We ran hybrid DFT (HSE06) on B11 TiAg (+1.2% [100]/[001] shear strain) and found that its computed VBM–CBM gap is 0.0 eV.
We ran MN15 on chalcopyrite GaAlN2 and found that its computed VBM–CBM gap is 6.0 eV.